Simulation summary

Within PET-OMat-S (machine-learned potential), LiScAuTl (space group F-43m) is found to have a longitudinal acoustic velocity (polycrystalline average) of 3.503 km/s, a transverse sound velocity v_t of the polycrystalline aggregate of 1.870 km/s and a θ_D from the mean sound velocity of 233.6 K.
Ba₂Au (space group Fm3̄m, no. 225) was studied in SevenNet-0 (machine-learned potential), where its longitudinal acoustic velocity (polycrystalline average) equals 1.903 km/s, its transverse sound velocity v_t of the polycrystalline aggregate equals 0.878 km/s and its θ_D from the mean sound velocity equals 83.20 K.
MnAu5 (space group Cmmm) was studied in DFT (PBEsol), where its longitudinal acoustic velocity (polycrystalline average) equals 3.422 km/s, its transverse sound velocity v_t of the polycrystalline aggregate equals 1.321 km/s and its θ_D from the mean sound velocity equals 174.8 K.
Within PET-OMAD-S (machine-learned potential), A15 V₃Au (space group Pm3̄n, no. 223) is found to have a longitudinal acoustic velocity (polycrystalline average) of 5.250 km/s, a transverse sound velocity v_t of the polycrystalline aggregate of 2.585 km/s and a θ_D from the mean sound velocity of 359.6 K.
Within MACE-MPA-0 (machine-learned potential), MgNi₃S₄ (space group P4̄3m, no. 215) is found to have a longitudinal acoustic velocity (polycrystalline average) of 4.076 km/s, a transverse sound velocity v_t of the polycrystalline aggregate of 2.039 km/s and a θ_D from the mean sound velocity of 256.1 K.
Cd6TeSe5 (space group P31m) was studied in DFT (PBEsol), where its longitudinal acoustic velocity (polycrystalline average) equals 3.488 km/s, its transverse sound velocity v_t of the polycrystalline aggregate equals 1.605 km/s and its θ_D from the mean sound velocity equals 175.1 K.
SrErIr₄ (space group F4̄3m, no. 216) was studied in PET-OMat-S (machine-learned potential), where its longitudinal acoustic velocity (polycrystalline average) equals 4.015 km/s, its transverse sound velocity v_t of the polycrystalline aggregate equals 1.912 km/s and its θ_D from the mean sound velocity equals 241.6 K.
Nb2Pd3Pt3 (space group C222) was studied in DFT (PBEsol), where its longitudinal acoustic velocity (polycrystalline average) equals 5.175 km/s, its transverse sound velocity v_t of the polycrystalline aggregate equals 2.694 km/s and its θ_D from the mean sound velocity equals 362.4 K.
Within DFT (r2SCAN), Sr2IrBiO6 (space group P-1) (remark: not the ground state; doubtful) is found to have a longitudinal acoustic velocity (polycrystalline average) of 4.824 km/s, a transverse sound velocity v_t of the polycrystalline aggregate of 2.155 km/s and a θ_D from the mean sound velocity of 298.1 K.
Within PET-MAD-S 1.6 (machine-learned potential), InZnF₃ (space group Pm3̄m, no. 221) is found to have a longitudinal acoustic velocity (polycrystalline average) of 4.698 km/s, a transverse sound velocity v_t of the polycrystalline aggregate of 2.270 km/s and a θ_D from the mean sound velocity of 315.5 K.
Within MACE-MPA-0 (machine-learned potential), KVCl₆ (space group F4̄3m, no. 216) is found to have a longitudinal acoustic velocity (polycrystalline average) of 2.147 km/s, a transverse sound velocity v_t of the polycrystalline aggregate of 1.133 km/s and a θ_D from the mean sound velocity of 120.7 K.
Within DFT (PBEsol), Al5P4As (space group Imm2) is found to have a longitudinal acoustic velocity (polycrystalline average) of 7.354 km/s, a transverse sound velocity v_t of the polycrystalline aggregate of 4.100 km/s and a θ_D from the mean sound velocity of 493.2 K.
Within DFT (PBEsol), Ti₃GaAl₂ (space group Cmmm, no. 65) is found to have a longitudinal acoustic velocity (polycrystalline average) of 6.818 km/s, a transverse sound velocity v_t of the polycrystalline aggregate of 3.927 km/s and a θ_D from the mean sound velocity of 520.4 K.
Within DFT (PBEsol), AgNi₅ (space group Pmmm, no. 47) is found to have a longitudinal acoustic velocity (polycrystalline average) of 5.551 km/s, a transverse sound velocity v_t of the polycrystalline aggregate of 2.834 km/s and a θ_D from the mean sound velocity of 419.1 K.
Pd3Au3Cu3In2Sn (space group P-1) was studied in DFT (PBEsol), where its longitudinal acoustic velocity (polycrystalline average) equals 3.919 km/s, its transverse sound velocity v_t of the polycrystalline aggregate equals 1.590 km/s and its θ_D from the mean sound velocity equals 213.8 K.
Within DFT (PBEsol), half-Heusler HfIrAs (space group F4̄3m, no. 216) is found to have a longitudinal acoustic velocity (polycrystalline average) of 4.449 km/s, a transverse sound velocity v_t of the polycrystalline aggregate of 2.188 km/s and a θ_D from the mean sound velocity of 276.2 K.
Within DFT (PBEsol), InGa2BAs2P2 (space group Cm) is found to have a longitudinal acoustic velocity (polycrystalline average) of 5.440 km/s, a transverse sound velocity v_t of the polycrystalline aggregate of 3.143 km/s and a θ_D from the mean sound velocity of 381.7 K.
Pt6AuAs (space group Fm-3m) was studied in PET-OMat-S (machine-learned potential), where its longitudinal acoustic velocity (polycrystalline average) equals 3.499 km/s, its transverse sound velocity v_t of the polycrystalline aggregate equals 0.980 km/s and its θ_D from the mean sound velocity equals 132.1 K.
Within PET-OMAD-S (machine-learned potential), TiRuIrIn (space group F-43m) is found to have a longitudinal acoustic velocity (polycrystalline average) of 5.288 km/s, a transverse sound velocity v_t of the polycrystalline aggregate of 2.838 km/s and a θ_D from the mean sound velocity of 380.6 K.
Within MACE-MPA-0 (machine-learned potential), MgLaYAl (space group F4̄3m, no. 216) is found to have a longitudinal acoustic velocity (polycrystalline average) of 4.581 km/s, a transverse sound velocity v_t of the polycrystalline aggregate of 2.662 km/s and a θ_D from the mean sound velocity of 293.2 K.
Within LDA+U, Co₄P₄SeS₃ (space group R3, no. 146) is found to have a longitudinal acoustic velocity (polycrystalline average) of 7.935 km/s, a transverse sound velocity v_t of the polycrystalline aggregate of 4.912 km/s and a θ_D from the mean sound velocity of 689.1 K.
Within EAM (force field), TiTaW₂ (space group F4̄3m, no. 216) is found to have a longitudinal acoustic velocity (polycrystalline average) of 4.729 km/s, a transverse sound velocity v_t of the polycrystalline aggregate of 2.521 km/s and a θ_D from the mean sound velocity of 327.3 K.
Cs2BrClF4 (space group P2/m) was studied in DFT (PBEsol), where its longitudinal acoustic velocity (polycrystalline average) equals 2.143 km/s, its transverse sound velocity v_t of the polycrystalline aggregate equals 0.983 km/s and its θ_D from the mean sound velocity equals 110.2 K.
La₄SeS₃Cl₄ (space group Pm, no. 6) was studied in DFT (PBEsol), where its longitudinal acoustic velocity (polycrystalline average) equals 4.693 km/s, its transverse sound velocity v_t of the polycrystalline aggregate equals 2.496 km/s and its θ_D from the mean sound velocity equals 291.1 K.
CaTlSbBr₃Cl₃ (space group P1, no. 1) was studied in DFT (PBEsol), where its longitudinal acoustic velocity (polycrystalline average) equals 2.389 km/s, its transverse sound velocity v_t of the polycrystalline aggregate equals 1.156 km/s and its θ_D from the mean sound velocity equals 119.8 K.
Within DFT (PBEsol), Mg₂Cd₂Hg₂Te₃S₃ (space group C2, no. 5) is found to have a longitudinal acoustic velocity (polycrystalline average) of 3.458 km/s, a transverse sound velocity v_t of the polycrystalline aggregate of 1.631 km/s and a θ_D from the mean sound velocity of 178.7 K.
Po₃SeS₅ (space group P1, no. 1) was studied in rVV10, where its longitudinal acoustic velocity (polycrystalline average) equals 3.044 km/s, its transverse sound velocity v_t of the polycrystalline aggregate equals 1.698 km/s and its θ_D from the mean sound velocity equals 186.1 K.
NbNi2 (space group Cmcm) was studied in DFT (PBEsol), where its longitudinal acoustic velocity (polycrystalline average) equals 5.773 km/s, its transverse sound velocity v_t of the polycrystalline aggregate equals 2.669 km/s and its θ_D from the mean sound velocity equals 382.8 K.
Sc2CrS4 (space group C2/m) was studied in DFT (PBEsol), where its longitudinal acoustic velocity (polycrystalline average) equals 5.747 km/s, its transverse sound velocity v_t of the polycrystalline aggregate equals 3.627 km/s and its θ_D from the mean sound velocity equals 453.6 K.
Within PET-OMat-S (machine-learned potential), Rb2HgTe (space group Fm-3m) is found to have a longitudinal acoustic velocity (polycrystalline average) of 2.139 km/s, a transverse sound velocity v_t of the polycrystalline aggregate of 1.243 km/s and a θ_D from the mean sound velocity of 118.3 K.
Within DFT (PBEsol), WMoO₄ (space group Cmmm, no. 65) is found to have a longitudinal acoustic velocity (polycrystalline average) of 7.556 km/s, a transverse sound velocity v_t of the polycrystalline aggregate of 4.149 km/s and a θ_D from the mean sound velocity of 621.6 K.
K₂TiTeO₆ (space group Fm3̄m, no. 225) was studied in MACE-MPA-0 (machine-learned potential), where its longitudinal acoustic velocity (polycrystalline average) equals 7.728 km/s, its transverse sound velocity v_t of the polycrystalline aggregate equals 4.650 km/s and its θ_D from the mean sound velocity equals 661.7 K.